Ge, substitutional Bi paired with substitutional C (Bi_Ge–C_Ge), lowest-energy structure taken separately for each charge
functional: DD-r2SCAN
lowest of the three principal elastic dipole components, charge +1, Fermi level pinned to the VBM (positive = lattice dilation): -4.5 eV
median eigenvalue of P_ij for q = +1 and E_F = E_v (positive = lattice expansion): -4.5 eV
maximum eigenvalue of the elastic dipole tensor P_ij for q = +1 and E_F = E_VBM (positive = expansive): -2.1 eV

GaAs, Mg at the Ga position paired with a Li interstitial (Mg_Ga–Li_i), lowest-energy structure taken separately for each charge
functional: HSE06 hybrid DFT
P_min (q = 0), lowest principal value of the elastic dipole tensor P_ij (P > 0 for expansion): 5.6 eV
P_2 (q = 0), elastic dipole tensor eigenvalue with P_1 ≤ P_2 ≤ P_3 (positive for expansion): 6.8 eV
largest eigenvalue of the defect force-dipole tensor at charge 0 (positive when the defect expands the lattice): 6.9 eV

4H-SiC, S at the C position paired with a H interstitial (S_C–H_i), lowest-energy structure taken separately for each charge
functional: HSE06 hybrid DFT
remark: not checked against measurements
lowest of the three principal elastic dipole components, charge +1, Fermi level pinned to the VBM (positive = lattice dilation): 15.5 eV
median eigenvalue of P_ij for q = +1 and E_F = E_v (positive = lattice expansion): 18.4 eV
maximum eigenvalue of the elastic dipole tensor P_ij for q = +1 and E_F = E_VBM (positive = expansive): 19.1 eV

wurtzite GaN (space group P63mc), Al on Ga's site next to interstitial N, in its lowest form at each charge
functional: HSE06 hybrid DFT
remark: not checked against measurements
lowest of the three principal elastic dipole components, charge -1, Fermi level pinned to the VBM (positive = lattice dilation): 5.8 eV
median eigenvalue of P_ij for q = -1 and E_F = E_v (positive = lattice expansion): 10.0 eV
maximum eigenvalue of the elastic dipole tensor P_ij for q = -1 and E_F = E_VBM (positive = expansive): 18.5 eV

wurtzite AlN (space group P63mc), Hf on Al's site next to a vacancy of N, in its lowest form at each charge
functional: DD-r2SCAN
remark: not checked against measurements
P_min (q = 0), lowest principal value of the elastic dipole tensor P_ij (P > 0 for expansion): 4.3 eV
P_2 (q = 0), elastic dipole tensor eigenvalue with P_1 ≤ P_2 ≤ P_3 (positive for expansion): 7.8 eV
largest eigenvalue of the defect force-dipole tensor at charge 0 (positive when the defect expands the lattice): 12.7 eV

rutile SnO2, Pd at the Sn position (Pd_Sn), lowest-energy structure taken separately for each charge
functional: HSE06 hybrid DFT
remark: not checked against measurements
P_min (q = 0), lowest principal value of the elastic dipole tensor P_ij (P > 0 for expansion): -7.0 eV
P_2 (q = 0), elastic dipole tensor eigenvalue with P_1 ≤ P_2 ≤ P_3 (positive for expansion): -6.4 eV
largest eigenvalue of the defect force-dipole tensor at charge 0 (positive when the defect expands the lattice): -5.2 eV

theta-Al2O3 (space group C2/m), F on O's site next to Ga on Al's site, in its lowest form at each charge
functional: DD-r2SCAN
remark: the pair may not be bound; not checked against measurements
lowest of the three principal elastic dipole components, charge +1, Fermi level pinned to the VBM (positive = lattice dilation): 3.8 eV
median eigenvalue of P_ij for q = +1 and E_F = E_v (positive = lattice expansion): 5.0 eV
maximum eigenvalue of the elastic dipole tensor P_ij for q = +1 and E_F = E_VBM (positive = expansive): 5.8 eV

monoclinic ZrO2, Mg at the Zr position paired with N at the O position (Mg_Zr–N_O), lowest-energy structure taken separately for each charge
functional: HSE06 hybrid DFT
remark: not checked against measurements
lowest of the three principal elastic dipole components, charge +1, Fermi level pinned to the VBM (positive = lattice dilation): -2.9 eV
median eigenvalue of P_ij for q = +1 and E_F = E_v (positive = lattice expansion): 4.2 eV
maximum eigenvalue of the elastic dipole tensor P_ij for q = +1 and E_F = E_VBM (positive = expansive): 9.0 eV

α-quartz SiO2 (space group P3221), Ga on Si's site next to Sn on Si's site, in its lowest form at each charge
functional: DD-r2SCAN
remark: the supercell may bias an open shell's anisotropy; not checked against measurements
P_min (q = 0), lowest principal value of the elastic dipole tensor P_ij (P > 0 for expansion): 1.5 eV
P_2 (q = 0), elastic dipole tensor eigenvalue with P_1 ≤ P_2 ≤ P_3 (positive for expansion): 2.0 eV
largest eigenvalue of the defect force-dipole tensor at charge 0 (positive when the defect expands the lattice): 9.8 eV

Ni, Mn–vacancy pair (Mn_Ni–V_Ni), at the energy minimum of the migration path
functional: DFT (PBEsol)
remark: a rival form or path lies close; the same calculation in RPBE missed its lab check
algebraically smallest eigenvalue of P_ij, the elastic dipole tensor (positive if the crystal expands): -3.9 eV
intermediate eigenvalue of the elastic dipole tensor (positive for lattice expansion): -2.7 eV
P_1 (elastic dipole principal values ordered P_1 ≥ P_2 ≥ P_3, positive for dilatation of the crystal): -2.0 eV

wurtzite ZnO (space group P63mc), interstitial Br, in the lowest form on its migration path
functional: HSE06 hybrid DFT
remark: a rival form or path lies close; not checked against measurements
lowest of the three principal elastic dipole components, charge -1, Fermi level pinned to the VBM (positive = lattice dilation): 21.4 eV
median eigenvalue of P_ij for q = -1 and E_F = E_v (positive = lattice expansion): 21.8 eV
maximum eigenvalue of the elastic dipole tensor P_ij for q = -1 and E_F = E_VBM (positive = expansive): 25.0 eV

Si, substitutional Sn paired with substitutional Zn (Sn_Si–Zn_Si), lowest-energy structure taken separately for each charge
functional: r2SCAN meta-GGA
remark: the spin is unsure
P_min (q = 0), lowest principal value of the elastic dipole tensor P_ij (P > 0 for expansion): -3.5 eV
P_2 (q = 0), elastic dipole tensor eigenvalue with P_1 ≤ P_2 ≤ P_3 (positive for expansion): 12.7 eV
largest eigenvalue of the defect force-dipole tensor at charge 0 (positive when the defect expands the lattice): 12.7 eV